First-principles data

Crystal & Theory & Remark & Rate per path of exchange with a surface atom (25 °C) [s⁻¹] & Rate per path of exchange with a surface atom (100 °C) [s⁻¹] & Rate per path of exchange with a surface atom (250 °C) [s⁻¹] & Rate per path of exchange with a surface atom (400 °C) [s⁻¹] \\
\hline
single Co adatom on the Cu(111) surface whose outermost layer is one-quarter Sb & transition-state theory on r2SCAN+rVV10 & not checked against measurements; a lower route may have been missed; the added element's arrangement is assumed; the prefactor is assumed, and may be tenfold off & 0.17 & 74 & 75000 & 3.5e+06 \\